Computed values

compound, symmetry, case, theory, result
Sb2TeSe2, "R3m, No. 160", N dopant on a Te site, DFT-HSE06, transition level above valence band (0/-1) 0.00 eV; transition level below conduction band (0/-1) 0.64 eV
C14 Laves phase SmRu2(10-11) surface, -, terminated by SmRu over Sm, DFT-r2SCAN, work function 2.87 eV